Formula	Symmetry	Case	Method	Remark	Formation enthalpy [eV]
monoclinic Si3C2Ge	P2_1, no. 4	neutral antisite Ge on the Si sublattice (Ge_{Si}) (site 2 of 3), 24-atom supercell, elemental reference states	GGA-PBEsol	-	0.77
tetragonal CaHfNi2C2	P-4m2, no. 115	neutral vacancy on the Hf sublattice (V_{Hf}), 24-atom supercell, elemental reference states	GGA-PBE	doubtful: it includes the strain energy of another functional's geometry	5.41
trigonal Te	P3121	neutral Te interstitial, 27-atom cell, from the pure elements	PBE+rVV10L	doubtful: it includes the strain energy of another functional's geometry	2.56
chalcopyrite copper aluminum diselenide	I-42d, no. 122	neutral vacancy on the Se sublattice (V_{Se}), 32-atom supercell, elemental reference states	DFT-LDA	doubtful: it includes the strain energy of another functional's geometry	3.54
monoclinic SiGe	Cm, no. 8	neutral vacancy on the Ge sublattice (V_{Ge}) (site 2 of 3), Ge-rich environment, 32 atoms per supercell	GGA-PBEsol	-	2.83
GaAl3B2N6	Cm	neutral B vacancy (site 2 of 2), 36-atom cell, from the pure elements	LAK	doubtful: it includes the strain energy of another functional's geometry	6.88
tetragonal Pt5TlSi	P4/mmm, no. 123	neutral vacancy on the Tl sublattice (V_{Tl}), (001) biaxial strain ε = +2.25% (indexed on the ordered crystal's axes), 28 atoms per cell, elemental reference states	PET-OMAD-S (machine-learned potential)	-	2.26
rhombohedral HfTa3C4	R-3m, no. 166	neutral H interstitial (H_{i}), biaxially strained by +3% in the (111) plane, supercell of 32 atoms, pure-element chemical potentials	MACE-MPA-0 (machine-learned potential)	-	1.14
tetragonal InAl4	I4/mmm, no. 139	neutral B interstitial (B_{i}), In-rich environment, 25 atoms per supercell	PET-MAD-S 1.6 (machine-learned potential)	-	1.07
orthorhombic In6P4SbAs	C222, no. 21	neutral vacancy on the In sublattice (V_{In}) (next to 1 As, 2 P and 1 Sb), 24-atom supercell, elemental reference states	GGA-PBEsol	doubtful: it relaxed to a cell whose proportions differ from the given one's by over 8%	2.43
rhombohedral TiNbCN	R3m, no. 160	neutral vacancy on the N sublattice (V_{N}), 28-atom supercell, elemental reference states	r²SCAN	-	2.20
triclinic Hf3ZrTi2N6	P-1, no. 2	neutral antisite Ti on the Hf sublattice (Ti_{Hf}) (site 1 of 2), 24-atom supercell, elemental reference states	BLYP	doubtful: it includes the strain energy of another functional's geometry	-0.30
Mg4CdCuO6	P2/m	neutral O vacancy (site 1 of 4), 24-atom cell, from the pure elements	SevenNet-0 (machine-learned potential)	-	3.31
monoclinic Sc3InGa2N6	Cm, no. 8	neutral antisite In on the Sc sublattice (In_{Sc}) (site 2 of 3), 24-atom supercell, elemental reference states	GGA-PBEsol	-	4.72
hexagonal TaSiC2	P6_3mc, no. 186	neutral vacancy on the C sublattice (V_{C}) (next to 1 Si and 3 Ta), 32-atom supercell, elemental reference states	GGA-PBE	-	1.11
triclinic Sn4S7Se	P1, no. 1	neutral antisite Se on the Sn sublattice (Se_{Sn}) (site 3 of 4), 24-atom supercell, elemental reference states	SevenNet-l3i5+D3(BJ) (machine-learned potential)	-	2.50
monoclinic In3P2Sb	P2, no. 3	neutral In self-interstitial (In_{i}), 24-atom supercell, elemental reference states	r²SCAN	-	2.69
GaAl5P6	C222	neutral P interstitial, 24-atom cell, from the pure elements	SevenNet-0+D3(BJ) (machine-learned potential)	-	2.34
tetragonal calcium selenate	I4_1/a, no. 88	neutral vacancy on the Ca sublattice (V_{Ca}), 24-atom supercell, elemental reference states	DFT-LDA	doubtful: it includes the strain energy of another functional's geometry	11.58
CdHgSSe	Pmm2	neutral Se vacancy, 32-atom cell, from the pure elements	GGA-PBE	-	1.58
Mg6ZnS7	R-3m	neutral H interstitial, 42-atom cell, from the pure elements	DFT-LDA	doubtful: it includes the strain energy of another functional's geometry	1.94
monoclinic BiSb3Se3Te3	Cm, no. 8	neutral antisite Bi on the Sb sublattice (Bi_{Sb}) (site 2 of 3), 30-atom supercell, elemental reference states	r²SCAN	doubtful: it includes the strain energy of another functional's geometry	-0.41
MoRu2Ir2Al4	P3m1	neutral Al vacancy (next to 1 Ir, 3 Mo and 6 Ru), 36-atom cell, from the pure elements	PET-MAD-S 1.6 (machine-learned potential)	-	1.30
orthorhombic In2Ga2P3As	Pmm2, no. 25	neutral vacancy on the As sublattice (V_{As}), 32-atom supercell, elemental reference states	MACE-MPA-0 (machine-learned potential)	-	1.94
stishovite (silica)	-	neutral O self-interstitial (O_{i}), O-rich environment, 24 atoms per supercell	MACE-MPA-0 (machine-learned potential)	-	5.37
W4SeS7	-	neutral vacancy on the S sublattice (V_{S}) (site 3 of 3) in a sheet, 36-atom supercell, elemental reference states	r²SCAN	-	3.25
orthorhombic BiSbTe3	Pmc2_1, no. 26	neutral antisite Te on the Bi sublattice (Te_{Bi}) (site 1 of 2), 40-atom supercell, elemental reference states	PET-OMat-S+D3(BJ) (machine-learned potential)	-	0.85
AlInGa2P4	I-42m	neutral Al-on-Ga antisite, 32-atom cell, from the pure elements	GGA-PBEsol	-	-0.37
cubic AgPdAl2	Fm-3m, no. 225	neutral vacancy on the Ag sublattice (V_{Ag}), 32-atom supercell, elemental reference states	PET-MAD-S 1.6 (machine-learned potential)	-	-0.40
rhombohedral gallium(II) sulfide	R-3m, no. 166	neutral vacancy on the Ga sublattice (V_{Ga}), 64-atom supercell at +2.4% equibiaxial strain parallel to (0001), S-rich growth conditions	r²SCAN	doubtful: it includes the strain energy of another functional's geometry	1.19
Mg3Zn2O5	R-3m	neutral Zn vacancy, 40-atom cell, from the pure elements	GGA-PBE	doubtful: it includes the strain energy of another functional's geometry	5.79
Pb4Ti2Sb2O13	Imm2	neutral Sb vacancy, 42-atom cell, from the pure elements	SevenNet-0 (machine-learned potential)	-	8.95